First-principles data

Formula, Space group, Case, Method, Remark, Result
trigonal CaBi2O6, P-31m, "point defect Y_Ca, 1 out of 6", r²SCAN, -, lattice constant a 5.558 Å; lattice constant c 4.949 Å; mean distance from the doped site to its 6 nearest neighbours 2.331 Å; change in volume per atom -0.139 %
orthorhombic zinc metasilicate (ZnSiO3), Ibam, "point defect Mo_Si, 1 out of 8", r²SCAN, -, lattice constant a 9.394 Å; lattice constant b 10.86 Å; lattice constant c 5.509 Å; mean distance from the doped site to its 4 nearest neighbours 1.897 Å; change in volume per atom 0.937 %
monoclinic Cd4Hg3Te7, C2, "vanadium dopant on a Cd site (site 3 of 4), 1 out of 8", r²SCAN, -, lattice constant a 6.572 Å; lattice constant b 45.52 Å; lattice constant c 4.625 Å; mean distance from the doped site to its 4 nearest neighbours 2.741 Å; change in volume per atom -0.654 %
Sr2MnGe2OS6, P-421m, "In substituting for Ge, 1 in 8", r²SCAN, not the ground state, lattice constant a 9.526 Å; lattice constant c 6.262 Å; mean distance from the doped site to its nearest neighbour 2.141 Å; change in volume per atom 0.439 %
rhombohedral Pd8AuSn6, R-3, "point defect Pt_Pd (12-fold site), 1 out of 16", r²SCAN, -, lattice constant a 7.807 Å; lattice constant c 16.46 Å; mean distance from the doped site to its 12 nearest neighbours 2.972 Å; change in volume per atom -0.011 %
tetragonal triiron aluminide (Fe3Al), P4/mmm, "point defect Mn_Fe (next to 2 Al and 12 Fe), 1 out of 24", r²SCAN, -, lattice constant a 3.025 Å; lattice constant c 5.351 Å; mean distance from the doped site to its 14 nearest neighbours 2.677 Å; change in volume per atom 0.326 %
monoclinic WSn3S4Se4, Cm, -, r²SCAN, -, lattice constant a 12.99 Å; lattice constant b 7.585 Å; lattice constant c 7.518 Å
tetragonal Ni2GaSi, P4/mmm, "point defect Co_Ni, 1 out of 16", r²SCAN, -, lattice constant a 2.773 Å; lattice constant c 5.920 Å; mean distance from the doped site to its 13 nearest neighbours 2.559 Å; change in volume per atom -0.230 %